Computed values

crystal, symmetry, system, method, remark, CBM depth below vacuum [eV], experimental value
hexagonal ordered Sn0.5Si0.5C (11-20) surface, "P63mc, no. 186", 6.7 Å thick, PBE0@PBE, -, 3.89, -
monoclinic ordered Zr0.5Hf0.5O2 (010) surface, "P21/m, no. 11", 6.9 Å thick, GGA-PBEsol, -, 2.58, -
trigonal SSeSn, "P3m1, no. 156", "2D slab, 2-layer stack", HSE06@PBE, -, 5.29, -
HfO2 (hafnium(IV) oxide), -, 2D slab, HSE, -, 2.58, -
Ge3Si, P63mc, "(10-10) surface, 13.6 Å film, hydrogen-capped", PBE+D3(BJ), -, 3.66, -
CsKBr2, R-3m, "(11-20) surface, 9.9 Å film", HSE06@PBE, -, 1.45, -
monoclinic Bi3SbSeTe5 (010) surface, "Cm, no. 8", 4.3 Å thick, LAK, -, 3.38, -
CuPt-ordered InAlP2, R3m, "(11-20) surface, 4.1 Å film", HSE06@PBE, -, 3.40, -
ScCl3 (scandium trichloride), -, "bromine at the chlorine position in a sheet, 1 in every 24 substituted", GGA-PBE, -, 4.27, -
wurtzite zinc monosulfide (10-10) surface, "P63mc, no. 186", 9.8 Å thick, HSE06@PBE, -, 3.27, ZnS (phase not stated): electron affinity 3.82 eV (300 K)
rhombohedral Ca2NCl (calcium nitride chloride), "R-3m, no. 166", "(11-20) facet, 5.4 Å thick", r²SCAN+D3(BJ)-ATM, -, 1.85, -
WSSe, P-3m1, "sheet, 1 layer", vdW-DF-cx, doubtful, 3.39, -
wurtzite cadmium monoxide (11-20) surface, -, 7.3 Å thick, HSE03, -, 5.00, -
ordered GaSe0.5S0.5, -, 2D slab, HSE, -, 3.29, -
trigonal AlO3Y (11-20) surface, "P3m1, no. 156", 6.6 Å thick, GGA-PBEsol, -, 1.57, -
ZnGa2S4, I-42m, "(101) surface, 18.6 Å film", GGA-PBEsol, -, 4.50, -
LaYO3, -, "(010) film, about 8 Å thick (on the ordered crystal's own axes)", WC, -, 0.67, -
trigonal BeMgO2 (11-20) surface, "P3m1, no. 156", 13.5 Å thick, r²SCAN, -, 1.39, -
corundum-type In2O3, R-3c, "(0001) surface, 9.8 Å film", HSE06@PBE, -, 4.68, In2O3 (Ia-3): electron affinity 4.45 eV
rock-salt lead monotelluride (110) surface, "Fm-3m, no. 225", 11.4 Å thick, HSE06@PBE, -, 4.11, "PbTe (cubic, Fm-3m): electron affinity 4.6 eV (298 K)"
monoclinic O2SnSr (010) surface, "P21/m, no. 11", 8.9 Å thick, GGA-PBE, -, 1.90, -
rhombohedral ordered CsCl0.5I0.5 (11-20) surface, "R-3m, no. 166", 10.0 Å thick, PW91, -, 1.45, -
wurtzite magnesium telluride (11-20) surface, "P63mc, no. 186", 6.9 Å thick, LDA, -, 3.53, -
wurtzite aluminium antimonide (11-20) surface, "P63mc, no. 186", 8.8 Å thick, GGA-PBE, -, 3.78, "AlSb (zincblende, F-43m): electron affinity 3.65 eV"
Si (elemental silicon), -, "(001) facet, 16.3 Å layer with hydrogen surface passivation", HSE06@PBE, -, 3.67, -
BiP2V3C6, -, sheet, LDA, doubtful, 5.94, -
rhombohedral ordered HgS0.5Te0.5 (11-20) surface, "R3m, no. 160", 8.8 Å thick, GGA-PBE, -, 4.42, -
ordered Sc0.5In0.5N, -, "(010)-oriented film, roughly 9 Å in thickness, outermost Sc sites occupied by Y", GGA-PBEsol, -, 2.14, -
trigonal MgGeN2 (magnesium germanium nitride), "P3m1, no. 156", "(11-20) facet, 8.1 Å thick", HSE, -, 3.83, -
orthorhombic CHfK4S6 (010) surface, "Imm2, no. 44", 5.7 Å thick, GGA-PBEsol, -, 2.16, -
rock-salt silver monochloride (001) surface, "Fm-3m, no. 225", 5.4 Å thick, r²SCAN, -, 4.03, AgCl (Fm-3m): electron affinity 3 eV
rhombohedral BiSb (bismuth antimonide), "R3m, no. 160", "(11-20) facet, 8.9 Å thick", PBEsol+D3, -, 4.29, -